Computed values

Formula; Space group; Case; observed; Theory; Result
SSeSn; No. 8; substitutional Bi on the Sn site (Bi_Sn) (next to 3 S and 3 Se), doped with 25% bismuth; -; PBE+D3(BJ); "lattice constant a 13.16 Å; cell parameter along the b axis 7.602 Å; lattice constant c 5.914 Å; average distance from the impurity site to the 6 nearest atoms 2.790 Å; change in average atomic volume 2.398 %"
Pb₄S₂SeTe; No. 10; -; -; PBE; "lattice constant a 7.594 Å; cell parameter along the b axis 4.385 Å; lattice constant c 7.598 Å"
Bi2Sb2S3Te3; C2/m; -; -; PBE+D3(BJ); "lattice constant a 19.66 Å; cell parameter along the b axis 4.122 Å; lattice constant c 7.166 Å; calculated density 6.552 g/cm³; mean nearest-neighbour distance 2.831 Å; β angle of the conventional unit cell 95.45 degrees"
beta-N₄Si₃; No. 176; -; a = 7.608, c = 2.911 Å (β); LDA; "lattice constant a 7.590 Å; lattice constant c 2.898 Å"
Ga2AlAsSb2; P21; Zn substituting for Ga (next to 4 Sb), 1 in 8; -; PBEsol; "lattice constant a 4.150 Å; cell parameter along the b axis 6.955 Å; lattice constant c 11.23 Å; average distance from the impurity site to the 4 nearest atoms 2.580 Å; change in average atomic volume -0.901 %"
C₃Nb₄V₂; No. 12; -; -; PBE; "lattice constant a 15.90 Å; cell parameter along the b axis 3.064 Å; lattice constant c 4.874 Å; calculated density 7.126 g/cm³; mean nearest-neighbour distance 2.122 Å; β angle of the conventional unit cell 90.97 degrees"
C₂N₂Nb₃V; No. 187; -; -; PBE; "lattice constant a 3.638 Å; lattice constant c 8.610 Å; calculated density 6.424 g/cm³; mean nearest-neighbour distance 2.086 Å; minimum distance between any two atoms 2.081 Å"
Mo₂S₆Zr; No. 8; -; -; PBE+D3(BJ); "lattice constant a 5.706 Å; cell parameter along the b axis 9.890 Å; lattice constant c 6.125 Å; calculated density 4.805 g/cm³; mean nearest-neighbour distance 2.421 Å; average nearest-neighbor distance around Zr (CN = 6) 2.544 Å"
NbO₄W; No. 187; -; -; PBE+D3(BJ); "lattice constant a 2.891 Å; lattice constant c 9.858 Å"
AsIn₃P₂; No. 99; -; -; PBE; "lattice constant a 3.996 Å; lattice constant c 8.595 Å; calculated density 5.823 g/cm³; mean nearest-neighbour distance 2.617 Å; average nearest-neighbor distance around In (CN = 6) 2.895 Å"
W; Im-3m; -; a = 3.16 Å (powder, Debye-Scherrer X-ray diffraction), density = 19.3 g/cm³ (bulk); PBE; "lattice constant a 3.184 Å; calculated density 18.92 g/cm³; mean nearest-neighbour distance 2.757 Å; average nearest-neighbor distance around W (CN = 8) 2.757 Å"
AgAuF₄; No. 140; substitutional O on the F site (O_F), doped with 6.25% oxygen; -; LDA; "lattice constant a 5.510 Å; lattice constant c 10.47 Å; avg. dopant–NN distance 1.922 Å; change in average atomic volume -1.629 %"